According to DFT (r2SCAN), Y<sub>2</sub>CoSi<sub>3</sub> [P6/mmm] has a N(E<sub>F</sub>) of 0.47 per eV per atom. According to DFT (r2SCAN), Y<sub>2</sub>Au<sub>2</sub>Sn [P4/mbm] has a N(E<sub>F</sub>) of 0.36 per eV per atom. According to DFT (r2SCAN), SmAgSi [P-62m] has a N(E<sub>F</sub>) of 0.13 per eV per atom. According to DFT (r2SCAN), Nb<sub>5</sub>Cr<sub>4</sub>Mn [P4/mmm] has a N(E<sub>F</sub>) of 0.78 per eV per atom. At the r2SCAN+rVV10 level, HI<sub>8</sub> [P-1] shows a N(E<sub>F</sub>) of 0.26 per eV per atom. According to DFT (r2SCAN), Ca<sub>2</sub>MnZn<sub>3</sub>Ge<sub>4</sub> [P-4m2] has a N(E<sub>F</sub>) of 0.14 per eV per atom. At the DFT (r2SCAN) level, Ti<sub>6</sub>In<sub>2</sub>S [P-62m] shows a N(E<sub>F</sub>) of 0.66 per eV per atom. At the DFT (r2SCAN) level, Sc<sub>2</sub>Ni<sub>8</sub>P [Amm2] shows a N(E<sub>F</sub>) of 0.69 per eV per atom. According to DFT (r2SCAN), Ba<sub>3</sub>SrMg<sub>8</sub> [R3m] has a N(E<sub>F</sub>) of 1.05 per eV per atom. According to DFT (r2SCAN), Ca6Ag2P [P21/c] has a N(E<sub>F</sub>) of 0.47 per eV per atom. According to DFT (r2SCAN), LaRhPdSb<sub>2</sub> [P4/nmm] has a N(E<sub>F</sub>) of 0.40 per eV per atom. According to DFT (r2SCAN), Zr<sub>7</sub>Ru<sub>3</sub> [P6<sub>3</sub>mc] has a N(E<sub>F</sub>) of 0.97 per eV per atom.